Calculated properties

Compound, Symmetry, Theory, Lowest optical phonon at the zone centre (negative if imaginary) [cm⁻¹]
PdPtZrMg, F4̄3m, DFT-PBEsol, 82.67